Simulation summary

Task: estimate the scalar-relativistic Hartree-Fock result for a neutral Tc atom interacting with a neutral W atom in vacuum (lowest electronic state found, unrestricted calculation) (remark: unlike r2SCAN's).
Answer: net number of unpaired spins (0.4 Å apart) 3 and net number of unpaired spins (0.8 Å apart) 1

Task: estimate the RPBE result for the H–vacancy complex in cobalt (Co) (P6₃/mmc) (FM, H coordinated by 5 Co, including the vacancy formation energy, relative to H₂ gas) (remark: not checked against measurements).
Answer: solution energy (without zero-point energy) 1.81 eV and solution energy (with zero-point energy) 1.83 eV

Q: What does PBEsol + Boltzmann transport with a constant mean free path give for MgRuSn4 (I4/mcm) (r2SCAN structure) (remark: not checked against measurements)?
A: The transverse orbital magnetoresistance Δρ/ρ (averaged over three axes, with field times mean free path at 100 T nm) is 5.2 %, the transverse orbital magnetoresistance Δρ/ρ (averaged over three axes, with field times mean free path at 1000 T nm) is 130 %, the longitudinal orbital magnetoresistance Δρ/ρ (averaged over three axes, with field times mean free path at 100 T nm) is 2.3 % and the longitudinal orbital magnetoresistance Δρ/ρ (averaged over three axes, with field times mean free path at 1000 T nm) is 27 %.

Q: What does ωB97M-V/SMD//B3LYP-D4 give for the first transition state in the aqueous cleavage of the Ge-H bond of Ge(OH)3-H by HF2⁻ (3 further explicit waters, etchant at 1 mol/L, associative path; at this point: Ge-F forms)?
A: The Ge-H Wiberg bond order (bond to the leaving group) is 0.88, the intrinsic atomic orbital charge on the central Ge is 1.48 e, the intrinsic atomic orbital charge on the leaving H is -0.10 e and the Ge-F Wiberg bond order (forming bond) is 0.10.

Task: estimate the rev-vdW-DF2 result for Mo(PF3)3 adsorbed on Mo(110).
Answer: net Bader charge on the adsorbate -0.95 e, work function change on adsorption (one adsorbate per 1.75 nm²) 0.31 eV and highest harmonic wavenumber of the adsorbate 803 cm-1

Task: estimate the DFT (r2SCAN) result for an In atom (bonded to 5 O at 2.09 to 2.26 Å) in a-In–Ga–Zn–O with cation ratio In:Ga:Zn = 10:1:1 (pristine structure from quench run 2) (remark: such values missed their lab check, which had only other elements; a learned potential made the glass).
Answer: quadrupole coupling C_Q of ¹¹⁵In 334 MHz and field-gradient asymmetry η 0.82

Task: estimate the optB88-vdW//rev-vdW-DF2 result for the elementary step AlH(CH₃O)* + * → Al(CH₃O)* + H* on Al₃Ta(110) with Al termination (remark: this method puts whole depositions too far uphill).
Answer: reaction energy (each species adsorbed separately) 0.84 eV

Q: What does RPBE//rev-vdW-DF2 give for NH₂* on Rh(111) at an EtCp precoverage of 1.9 nm⁻² (slab cell with a surface area of 1.57 nm²) (remark: the same calculation in rev-vdW-DF2 missed its lab check on clean surfaces; the clean surface's cell may differ in width)?
A: The change in adsorption energy from the clean surface (positive if weaker) is 0.29 eV.

Q: What does optB88-vdW//rev-vdW-DF2 give for CHOH(a) → HCO(a) + H(a) on the Cu(111) facet (remark: not checked against measurements)?
A: The reaction energy (each species adsorbed separately) is -0.20 eV.

Task: estimate the TASK result for O vacancy near the amorphous Al₂O₃/amorphous SiO₂ interface (interface 1, depth 3.7 Å into a-Al₂O₃, 3 aluminum neighbors) (remark: one site in one model; a metastable level in HSE06; includes a wider rearrangement of the stack; not converged with the cell's size; a lower structure may be missing; the same calculation in HSE06 missed its lab check).
Answer: transition level above valence band of amorphous Al2O3 (+2/+1) 3.90 eV

Task: estimate the PBE0-D3(BJ)/SMD//B3LYP-D4 result for the aqueous cleavage of the In-O bond of [In(OH)3-OSi(OH)3]⁻ (a cluster model of a silicate of In) by F⁻ (plus 3 explicit H2O, etchant conc. 1 M, route beginning with attachment of the incoming group to the metal) (remark: this method missed its lab check; the change with temperature is unreliable; continuum solvation is poor at so high a charge; the metal has fewer neighbors than in many solids, so may react far more easily than its film; the metal may hold too few waters; ωB97M-V's barriers on metals are below measured ones; forms with a further bridge, which can be much lower, were left out).
Answer: log10 of the Eyring rate per bond in s⁻¹ (80 °C, 1 mol/L of etchant) 4.6

Q: What does one-shot HSE06 on r²SCAN+rVV10 orbitals and geometries give for a slab model of the monoclinic HfO₂ (111) surface (P21/c, free-standing, 2 cation layers) (H₂O coverage of 4 per 49 Å² on each side) (remark: this method missed its lab check; sensitive to the arrangement of H; the k-mesh can miss a band edge)?
A: The ionisation energy (from the bulk band edge, mean of both faces) is 7.13 eV.

Task: estimate the PBE0-D3(BJ) result for gaseous [Y(iBu)3]2.
Answer: shortest Y-C distance (centre to ligand) 2.335 Å, longest Y-C distance (centre to ligand) 2.581 Å, intrinsic atomic orbital charge on the central Y 1.10 e, Bader charge on the central Y 1.94 e and distance between the two central atoms 3.351 Å

Q: What does DFT (r2SCAN) give for a Ga atom (with a share of the trapped electrons; neighbours O at 1.86, 1.92 and 1.96 Å; nearest metal Ga at 2.49 Å; 1.59 Å from the defect) at an O vacancy (charge 0; the missing O was bonded to 3 Ga; nearest metals Ga at 1.6 Å, Ga at 1.6 Å, Ga at 1.9 Å, Ga at 3.4 Å and Ga at 3.5 Å) in amorphous Ga₂O₃ (remark: a learned potential made the glass)?
A: The gain of s electrons in the atom's sphere (relative to the same atom without the defect) is 0.09.

Q: What does LAK on r²SCAN geometries give for a Ga atom (bonded to 4 O; 2.62 Å from the defect) at interstitial H (charge -1; as H on metal; nearest metals Ga at 1.7 Å, In at 2.3 Å, Ga at 2.5 Å, Ga at 2.6 Å and Zn at 3.1 Å) in a-InGaZnO₄ obtained at a quenching rate of 270 K ps⁻¹ (remark: such values missed their lab check; a learned potential made the glass; usually not the lowest form at this charge; the sign means little, as η is near 1)?
A: The quadrupole coupling C_Q of ⁷¹Ga is -15.0 MHz.

Q: What does scalar-relativistic r²SCAN give for a neutral Ne atom interacting with a neutral Cu atom in vacuum (lowest electronic state found, positive when Cu carries the partial positive charge)?
A: The dipole moment (0.15 Å apart) is -3.59 D, the dipole moment (0.2 Å apart) is -3.10 D, the dipole moment (0.25 Å apart) is -2.60 D, the dipole moment (0.3 Å apart) is 1.08 D, the dipole moment (0.35 Å apart) is 1.03 D and the dipole moment (0.4 Å apart) is 1.25 D.